Computed values

* Al(CH3)3 adsorbed on Al/Co-terminated CoAl(110) precovered with 3.3 PF3 per nm², 0.91 nm² cell: rev-vdW-DF2 (remark: it may split as it lands) net Bader charge of the adsorbate 0.20 e, change in surface work function after adsorption -0.58 eV, upper end of the adsorbate's harmonic vibrational spectrum 3094 1/cm
* amorphous oxide of In and Ga in the atomic ratio 1:2, O atom (neighbours Ga at 1.82 Å (which has 4 O), Ga at 1.87 Å (4 O), In at 2.15 Å (5 O); 2.58 Å from the defect) at an O vacancy holding one H (charge +1; as H on metal; the missing O was bonded to 2 In and 2 Ga; nearest metals Ga at 1.9 Å, In at 2.1 Å, In at 2.3 Å, Ga at 2.5 Å and Ga at 3.7 Å): HSE06 on r2SCAN geometries (remark: such values missed their lab check; a learned potential made the glass; the structure isn't a minimum in HSE06) electric quadrupole coupling constant C_Q of the O-17 nucleus 5.89 MHz, quadrupolar asymmetry 0.33
* indium gallium zinc oxide (ZnInGaO₄) (space group R3m), vacancy on In's site, ordered model, q = -3, n_def = 1×10²⁰ cm⁻³, without phonon-carrier scattering: HSE06 (partly with r2SCAN force constants) + T-matrix and Boltzmann transport (remark: the same calculation in r2SCAN missed its lab check on dopants that give free carriers; the defect's scattering is probably a little low; the real, disordered material conducts heat much less well; a lower structure may have been missed; this charge state may not be the stable one) κph(300 K) along c 13.6 W/m·K
* amorphous mixed oxide of indium, gallium and zinc in the atomic proportions 5:1:3, O atom (bonded to 1 In and 3 Zn at 1.97 to 2.27 Å), defect-free, melt-quenched sample 5: r2SCAN (remark: such values missed their lab check; a learned potential made the glass) electric quadrupole coupling constant C_Q of the O-17 nucleus -1.58 MHz, quadrupolar asymmetry 0.79
* the reaction NiCp(NO)(g) + 1/2 (CH3)3CNH2(g) → Ni(s) + 9/4 C2H4(g) + 3/2 HCN(g) + CO(g): ωB97M(2) with measured sublimation enthalpies (remark: the same calculation in ωB97M-V missed its lab check) ΔH_298K for the reaction 1.80 eV
* dissociation of adsorbed TiCl₄ into adsorbed TiCl₃ and Cl on the H-covered, Al-terminated Al₃Ti(110) surface (17.1 H nm⁻²), surface cell area 1.4 nm²: harmonic transition-state theory on optB88-vdW//rev-vdW-DF2 (remark: the same calculation in rev-vdW-DF2 missed its lab check on clean surfaces' barriers; an adsorbed state may be short-lived; the search may have missed a lower arrangement of the layer; may be too fast, as any rise to the separated fragments isn't counted) lg(k_fwd/s⁻¹) at 200 °C 10.7, lg(k_fwd/s⁻¹) at 300 °C 10.9, lg(k_fwd/s⁻¹) at 400 °C 11.0
* m-hafnia, Sc at the Hf position adjacent to an interstitial Cu atom, charge -1, spin 1/2, about C1 symmetry, nucleus: Cu with 3 O at 1.94 to 2.27 Å, 1 Sc at 2.58 Å and 3 Hf at 2.58 to 2.75 Å, part of the defect and with the most spin: r2SCAN on HSE06 geometries (remark: transition-metal guests' couplings missed their lab check; this charge is never the stable one) isotropic hyperfine coupling constant a_iso for ⁶³Cu 2035 MHz, axial hyperfine parameter b of copper-63 (A∥ = a_iso + 2b) 44.9 MHz
* F-terminated Si(100)-(2×1) (one F per dimer atom), etch step (*Si)2(*SiF)SiF + NF3(g) → (*Si)(*SiF)SiF2 + *Si(NF2) (NF3 breaking the Si-Si back bond), 1.18 nm² surface cell: transition-state theory on HSE06-D3(BJ)//r2SCAN+rVV10 (remark: r2SCAN+rVV10 missed its lab check on barriers; a lower path may exist; other bonds change too) log10 reaction rate (s⁻¹ per free site, from gas, 1 Torr, 25 °C) -10.9, log10 reaction rate (s⁻¹ per free site, from gas, 1 Torr, 250 °C) -5.1, log10 reaction rate (s⁻¹ per free site, from gas, 1 Torr, 600 °C) -1.8, log10 of the rate constant in s⁻¹ for passage from the adsorbed state through the TS at 25 °C -1.6
* the reaction Ti(CH3)2Cp2(g) + SiCl4(g) → TiSi(s) + 6 C2H2(g) + 4 HCl(g): CCSD(T) with measured sublimation enthalpies and rev-vdW-DF2's formation energy of the solid ΔH_298K for the reaction 15.17 eV
* the gas-phase silylation SnCl2 + SiH2Cl2 → Sn(SiHCl2)Cl + HCl: PBE0-D3(BJ)//ωB97X-D3(BJ) (remark: not checked against measurements; the saddle lies below the separated products) activation enthalpy at 298 K relative to the separated reactants on the singlet surface 112.8 kJ mol⁻¹
* α-aluminum oxide, N at the O position adjacent to an O vacancy defect, spin magnetic moments of 1 and 0 μB in charge states +2 and +1, respectively, metastable in charge state +2: r2SCAN + one-dimensional multiphonon theory with HSE06 coupling (remark: such values missed their lab check badly, and real capture can be far faster) direct non-radiative multiphonon capture cross-section for holes at room temperature, defect initially in charge state +1 6.4e-18 cm²
* the gas-phase dissociative electron attachment e⁻ + SiF3(iPr-amd) → SiF2(iPr-amd) + F⁻, iPr-amd: N,N'-diisopropylacetamidinato: B2GP-PLYP-D3(BJ)//ωB97X-D3(BJ) (remark: not checked against measurements) thermochemical threshold at 0 K 3.52 eV
* gas-phase reaction Hf(NEtMe)(OMe)3 → Hf(OMe)3 + NEtMe: a collision-limit estimate on r2SCAN-D4//PBE0-D3(BJ) (remark: not checked against measurements) upper bound on log10(k∞/s⁻¹) at 200 °C -18.1, upper bound on log10(k∞/s⁻¹) at 300 °C -11.4, upper bound on log10(k∞/s⁻¹) at 400 °C -6.6
* H-terminated 4H-SiC(000-1) (one H per top C) with 1.0 H per nm² replaced by Br, reaction H(surface) + 1/2 Br2(g) → Br(surface) + 1/2 H2(g), 0.98 nm² surface cell: RPBE//r2SCAN+rVV10 (remark: r2SCAN+rVV10 missed its lab check on metals; on the hexagonally stacked one of this polytype's two terraces) mean energy of reaction for building up this coverage from zero 0.34 eV
* one sodium atom on free-standing monolayer 1H-MoSe₂ with a vacancy of one molybdenum and all its six selenium neighbours: HSE06+rVV10 on r2SCAN+rVV10 geometries (remark: not checked against measurements; the empty opening is metastable; leaving the opening costs more) permeation barrier across the sheet, referenced to the landing site 0.16 eV, ΔE‡ for passage through the sheet from the most stable site 0.29 eV
* bond-breaking step that turns adsorbed SiH₂ into adsorbed SiH plus hydrogen adatom on Co/Si-terminated CoSi₂(110): rev-vdW-DF2 (remark: the saddle has no imaginary mode on a rigid slab) stretched Si-H bond length in the TS geometry (bond breaking) 2.02 Å, transition-state net Bader charge of the adsorbate 0.00 e, ΔZPE‡ (forward) -0.03 eV
* a free-standing (101) film of 6 cation layers cut from tetragonal (P42/nmc) HfO2, indexed on a 3.6 × 3.6 × 5.2 Å cell, bare, doped with 2 Lu for Hf and 1 O vacancy per 45 Å² cell, dopants in the second cation layer: PBEsol on r2SCAN+rVV10 geometries (remark: the same calculation in r2SCAN+rVV10 missed its lab check; the doped film is only metastable; includes the doped film's leaving its phase with the dopants in the middle) segregation energy of Lu from the film's middle, negative if favorable -0.112 eV per Lu
* gaseous AlH(tBu), name: (tert-butyl)hydridoaluminium: G0W0@ωB97X-D3(BJ)//ωB97X-D3(BJ) (remark: not checked against measurements) BE of occupied level 13 (levels counted from the highest, degeneracies grouped) 25.1 eV
* α-quartz silica, Hf at the Si position adjacent to an interstitial Cu atom, charge +2, spin 1/2, about C1 symmetry, nucleus: Hf with 4 O at 1.88 to 2.02 Å, part of the defect, 2.97 Å from the atom with the most spin: r2SCAN on HSE06 geometries (remark: hardly checked against measurements for such a metal; the isotropic part lacks core polarization) isotropic hyperfine coupling constant of ¹⁷⁷Hf -8.22 MHz, ¹⁷⁷Hf anisotropic hyperfine parameter b (A∥ = a + 2b) 0.58 MHz
* Nb₄N₃ (space group I4/mmm), O hopping between interstitial positions, stable configuration: substitutional O on the N sublattice plus the ejected N atom: r2SCAN+rVV10 on rescaled r2SCAN geometries (remark: not checked against measurements; the lowest interstitial has a host atom off its site, which may take a high barrier to reach; in the undisturbed crystal it would dissolve less, bind to vacancies more strongly and perhaps move faster; a lower path may have been missed; reaching this path from the most stable site may cost more) energy barrier to diffusion parallel to the (001) plane uncorrected for zero-point vibrations 3.42 eV, diffusion barrier in the (001) plane with r2SCAN zero-point correction 3.41 eV
* Pd adatom on Os(0001): r2SCAN+rVV10 (remark: this method missed its lab check on barriers) Ed (hopping, easiest direction) 0.214 eV
* dissociation of adsorbed SiH₃N(CH₃)₂ into adsorbed N(CH₃)₂ and SiH₃ on the Si-terminated (112) surface of tetragonal MoSi₂ carrying 1.8 C₆H₆ per nm², surface cell area 1.65 nm²: harmonic transition-state theory on RPBE//rev-vdW-DF2 (remark: an adsorbed state may be short-lived; the barrier may be too high, as the path starts above the reactants' lowest state; the surface itself rearranges; may be too fast, as any rise to the separated fragments isn't counted; the reactant is unbound in this method, so this means little) lg(k_fwd/s⁻¹) at 200 °C 1.0, lg(k_fwd/s⁻¹) at 300 °C 3.1, lg(k_fwd/s⁻¹) at 400 °C 4.6
* bare (101) surface of anatase TiO₂, Cl atom (bonded to Mo; one of 2 alike) of intact adsorbed MoOCl4, θ = 0.86 nm⁻²: PBEsol ΔSCF on r2SCAN+rVV10 geometries (remark: not checked against measurements; partly dissociated, with a bond stretched by over 18%; at best metastable, as a reacted form is lower; less sure, as electrons probably drifted into a level that the hole pulls down) Cl 2p3/2 BE shift (reference: Cl attached to Mo in MoOCl₄ vapor) -1.85 eV
* Pt on Ta's site in amorphous Ta50C25N25, mean over sites: RPBE on r2SCAN geometries (remark: not checked against measurements; a learned potential made the glass) ΔE_sub, reference: bulk Pt, bulk Ta 1.47 eV
* V_O defect in the interface region of a-La₂O₃ on a-SiO₂, interface 1, depth 3.1 Å into a-La₂O₃, 4 lanthanum neighbors: HSE06 (remark: one site in one model; one charge is only metastable; the glass itself may hold the carrier; not converged with the cell's size; a charge may be bound only by the small cell; this method missed its lab check) vertical charge transition level above the VBM of amorphous La₂O₃ (charge -2 → -1) 4.14 eV, reorganisation energy released in charge state -1 after vertical charge transition from -2 0.64 eV, configuration coordinate displacement ΔQ for the -1/-2 transition 5.1 amu^½ Å
* the gas-phase dissociative ionization e⁻ + Nb(SiMe3)Cl4 → Nb(SiMe3)Cl3 + Cl⁺ + 2 e⁻: PBE0-D3(BJ)//ωB97X-D3(BJ) (remark: not checked against measurements) thermochemical threshold at 0 K 16.33 eV
* amorphous Y₂O₃ network, reaction Y-O + NH3 → Y-NH2 + H-O of one molecule with one Y-O bond, low-product bond of 2.33 Å, the attacked Y in 7-fold O coordination, the leaving O in 4-fold Y coordination at 103°, 132° and 139° to the bond: rev-vdW-DF2 on r2SCAN+rVV10 geometries (remark: barely checked against measurements; a learned potential made the glass; other bonds change too; probably about 0.2 eV too low, to judge by coupled cluster on molecules; the search is unsure in glasses with a metal) activation energy Ea from the lowest-energy pre-reaction state at the bond 0.29 eV
* Cl stripping from SiCl₂OC(CH₃)(CHC(CH₃)(O))* to SiClOC(CH₃)(CHC(CH₃)(O))* + Cl* on ScSi(010) with Sc/Si termination (axes c < a < b): rev-vdW-DF2 (remark: this method missed its lab check) intrinsic activation energy of the surface step, from the adsorbed reactant 0.10 eV
* Si–Ge bond cleavage in SiH₂(OH)-GeH₃ (a cluster model of SiGe) by aqueous F⁻ in the presence of NH₄⁺, associative reaction path, 1 M etchant as a preformed complex, 3 added explicit waters: ωB97M-V/SMD//B3LYP-D4 (remark: this method missed its lab check; ωB97M-V's barriers for Ge and SiGe are far above those from measured etch rates) Gibbs free energy of activation ΔG‡ at 25 °C for the greatest climb from the reactants or any previously reached minimum 37.5 kJ mol⁻¹, base-10 logarithm of the per-bond Eyring rate in s⁻¹ at 25 °C and a pre-associated etchant concentration of 1 mol L⁻¹ 6.2
* amorphous oxide of Ga and Zn in the atomic ratio 2:1, O atom (bonded to 3 Ga and 1 Zn; 2.91 Å from the defect) at an O vacancy holding one H (charge +1; as H on metal; the missing O was bonded to 2 Ga and 1 Zn; nearest metals Ga at 1.7 Å, Zn at 2.0 Å, Ga at 2.5 Å, Zn at 2.9 Å and Ga at 3.1 Å): r2SCAN (remark: such values missed their lab check; a learned potential made the glass; includes a lasting rearrangement of the glass) electric quadrupole coupling constant C_Q of the O-17 nucleus -3.46 MHz, quadrupolar asymmetry 0.65
* baddeleyite (zirconium dioxide), Al at the Zr position, in the q = -1 charge state: r2SCAN + T-matrix (remark: not checked against measurements; the defect's scattering is probably a little low; a charged defect's resonance can depend on the cell's size; the host's anharmonic force constants fit less well than usual) first (lowest) phonon-scattering resonance frequency, from phase shifts, whether sharp or broad 6.7 THz
* the gas-phase dissociative electron attachment e⁻ + BMe2(dmp) → BMe2 + dmp⁻, dmp: 3-dimethylaminopropyl: B2GP-PLYP-D3(BJ)//ωB97X-D3(BJ) (remark: not checked against measurements) thermochemical threshold at 0 K 4.87 eV